Computed values

luzonite Ga₀.₇₅Al₀.₂₅As in P4̄3m, Ge substitutional on As, an ordered alloy
functional: DD-RSH-CAM
remark: this method missed its lab check
highest stable charge: 0.00 e
lowest stable charge: -1 e

fluorite CaF₂, Rh substitutional on Ca
functional: DD-RSH-CAM
remark: a further charge may be stable; the carriers may be the host's own; a charge may not be stable
highest stable charge: 3 e

zinc-blende CdTe, Er substitutional on Cd
functional: HSE06
remark: this method missed its lab check
highest stable charge: 1 e
lowest stable charge: 0.00 e

cubic ordered In₀.₂₅Al₀.₇₅As in P4̄3m, N interstitial defect, an ordered alloy
functional: DD-RSH-CAM
remark: a lower state may be missing; this method missed its lab check
highest stable charge: 1 e
lowest stable charge: -3 e

tetragonal ordered Ga₀.₅Al₀.₅Sb in P4̄m2, Ag substitutional on Al, an ordered alloy
functional: DD-RSH-CAM
highest stable charge: 0.00 e
lowest stable charge: -2 e

tetragonal ordered In₀.₅Al₀.₅P in P4̄m2, Ti substitutional on Al
functional: DD-RSH-CAM
remark: this method missed its lab check
highest stable charge: 1 e
lowest stable charge: -1 e

CuAu-I Ga₀.₅Al₀.₅As, Ir substitutional on Ga, an ordered alloy
functional: r2SCAN with HSE06 band edges
remark: a charge may not be stable
highest stable charge: 2 e

cubic ordered Mg₀.₂₅Zn₀.₇₅Se in P4̄3m, Ge substitutional on Mg, an ordered alloy
functional: r2SCAN with HSE06 band edges
highest stable charge: 2 e
lowest stable charge: 0.00 e

monoclinic ordered Sc₀.₁₂₅Al₀.₈₇₅N in Cm, Au substitutional on Sc, an ordered alloy
functional: DD-RSH-CAM
remark: a charge may not be stable; the carriers may be the host's own; a further charge may be stable
highest stable charge: 2 e

cubic BAs in F4̄3m, Mn substitutional on B
functional: DD-RSH-CAM
remark: this method missed its lab check
highest stable charge: 1 e
lowest stable charge: -1 e

cubic ordered Mg₀.₁₂₅Zn₀.₈₇₅Se in F4̄3m, Ta substitutional on Zn, an ordered alloy, on the 4b site with 4 Se neighbours at a mean 2.47 Å
functional: r2SCAN with HSE06 band edges
remark: a further charge may be stable
highest stable charge: 3 e
lowest stable charge: 0.00 e

tetragonal ordered AlSb₀.₅As₀.₅ in P4̄m2, Zn interstitial defect, an ordered alloy
functional: r2SCAN+rVV10 with HSE06 band edges
remark: a further charge may be stable; a lower state may be missing
highest stable charge: 2 e
lowest stable charge: 0.00 e

rhombohedral Bi₃SbTe₆ in R3̄m, P interstitial defect, an ordered alloy
functional: HSE06
remark: a lower state may be missing; this method missed its lab check
highest stable charge: 3 e
lowest stable charge: -1 e

rutile (TiO₂), Fe substitutional on Ti
functional: DD-RSH-CAM
remark: a further charge may be stable; this method missed its lab check
highest stable charge: 3 e
lowest stable charge: -2 e

quartz-type GeO₂, Be substitutional on Ge
functional: r2SCAN with HSE06 band edges
remark: a further charge may be stable
highest stable charge: 3 e
lowest stable charge: -2 e

rutile MgF2 in P42/mnm, Rh on Mg's site
functional: HSE06
remark: a further charge may be stable; the carriers may be the host's own; a charge may not be stable
highest stable charge: 2 e

rhombohedral Bi2Se3 in R-3m, C on Bi's site
functional: DD-RSH-CAM
remark: this method missed its lab check
highest stable charge: 1 e
lowest stable charge: 0.00 e

Al7BN8 in Cm, Ag on Al's site, an ordered alloy, on the 4b site with 4 N neighbours at a mean 1.90 Å
functional: HSE06
remark: a charge may not be stable
highest stable charge: 3 e

orthorhombic Si₂CN₄ in Aea2, Bi substitutional on Si
functional: r2SCAN with HSE06 band edges
remark: a further charge may be stable; this method missed its lab check
highest stable charge: 1 e

orthorhombic Ta₃N₅ in Cmcm, K substitutional on Ta, on the 8f site with 6 N neighbours at a mean 2.09 Å
functional: HSE06
remark: a further charge may be stable
highest stable charge: 4 e

zircon-type HfSiO₄, Mn interstitial defect
functional: DD-RSH-CAM
remark: a lower state may be missing; this method missed its lab check
highest stable charge: 4 e
lowest stable charge: -3 e

triclinic ordered GeSe₀.₇₅S₀.₂₅ in P1̄, Li substitutional on Ge, an ordered alloy, on the 2i site with 1 S + 2 Se neighbours at a mean 2.53 Å
functional: HSE06
remark: not checked against measurements
highest stable charge: 0.00 e
lowest stable charge: -1 e

rhombohedral ordered PbZr₀.₅Ti₀.₅O₃ in R3m, Er substitutional on Pb, on the 3a site with 9 O neighbours at a mean 2.77 Å
functional: HSE06
remark: a further charge may be stable; this method missed its lab check
highest stable charge: 1 e
lowest stable charge: 0.00 e

CdI2-type HfS₂, Be substitutional on Hf
functional: DD-RSH-CAM
remark: a further charge may be stable
highest stable charge: 0.00 e
lowest stable charge: -2 e